{"compound": "the first transition state in the aqueous oxidation of the Si-H bond of SiH(SiH3)2-H (a cluster model of silicon) by HO2⁻", "system": "2 further explicit waters, etchant at 1 mol/L, multistep oxidation; at this point: Si-O forms", "method": "B3LYP-D4/C-PCM", "internuclear distance of the scissile Si–H bond to the leaving group [Å]": 1.532, "magnitude of the imaginary vibrational frequency [1/cm]": 75, "length of the forming Si–O bond [Å]": 2.279, "angle θ between the incipient bond and the bond to the leaving group (LG) [°]": 178}
{"compound": "Rh(cyclo[CH2CH2CHCHCH2CHCHCH])Cp adsorbed on Rh(100)", "method": "rev-vdW-DF2", "remark": "this method missed its lab check; an adsorbate's ring lies on the surface, and has nearly left its metal", "E_form (ref. Rh(s), CH4(g), H2(g)) [eV]": 10.73}
{"compound": "otherwise H-terminated Ge(110)", "system": "band of the symmetric stretch of H bonded to B and Ge (one mode per cell) at the reacting site after the step B2H6(g) → BH3* + BH3(g) (at two bonded surface atoms (bare Ge and bare Ge)), simulation cell of 1.4 nm²", "method": "DFT-PBEsol", "remark": "not checked against measurements; the product may have lower forms", "infrared intensity per cell for polarization perpendicular to the surface [km/mol]": 3.9}
{"compound": "amorphous In-Ga-Zn oxide (In:Ga:Zn = 1:1:4)", "system": "Zn atom (bonded to 4 O at 1.87 to 2.11 Å), defect-free, quenched sample 5", "method": "LAK on r2SCAN geometries", "remark": "such values missed their lab check; a learned potential made the glass", "⁶⁷Zn quadrupolar coupling constant C_Q [MHz]": -29.5}
{"compound": "theta-alumina", "system": "Ga_Al–Vac_Al, charge -2, spin 1/2, on the Al site with 4 O at a mean 1.77 Å and the Al site with 4 O at a mean 1.77 Å, about C1 symmetry, nucleus: Al with 6 O at 1.84 to 2.05 Å, 1.89 Å from the atom with the most spin", "method": "PBEsol on HSE06 geometries", "²⁷Al nuclear quadrupole coupling constant (NQCC) [MHz]": 4.06, "spin density integrated over the atom's Voronoi cell [electrons]": -0.004}
{"compound": "H/Si(100)-(2×1) at 1 ML, one H on every dimer atom, with 3.4 per nm² of the H exchanged for F", "system": "one impact of a neutral 25 eV Ar atom, θi = 0°, b = 1.44 Å from F at +1.5 Å and 1.75 Å from Si at 0 Å relative to the top, T_slab = 0 K, at max force on the projectile", "method": "PBEsol on r2SCAN geometries", "remark": "not checked against measurements; one trajectory, not a mean", "potential energy referenced to the undisturbed surface and a distant projectile [eV]": 7.94}
{"compound": "dissociation of adsorbed CH3N(CH3)CHCH into adsorbed N(CH3)2 and C2H2 on the Al-terminated NiAl(100) surface", "method": "harmonic transition-state theory on rev-vdW-DF2", "remark": "this method missed its lab check on barriers", "log10(k1/s⁻¹), forward step, T = 200 °C": 9.1, "log10(k1/s⁻¹), forward step, T = 300 °C": 10.1, "log10(k1/s⁻¹), forward step, T = 400 °C": 10.8, "base-10 logarithm of the per-site reverse rate constant in s⁻¹ at 300 °C and unit coverages": 4.5}
{"compound": "amorphous In-Ga-Zn-O (In:Ga:Zn = 1:2:1)", "system": "Zn atom (bonded to 3 O and 2 H; to 4 O without the defect; 1.66 Å from the defect) at an O vacancy holding two H (charge 0; as two H on metals; the missing O was bonded to 2 Ga and 1 Zn; nearest metals Zn at 1.7 Å, Ga at 1.9 Å, Ga at 2.1 Å, Ga at 3.1 Å and Zn at 3.3 Å)", "method": "HSE06 on r2SCAN geometries", "remark": "such values missed their lab check; a learned potential made the glass", "⁶⁷Zn quadrupolar coupling constant C_Q [MHz]": 14.4}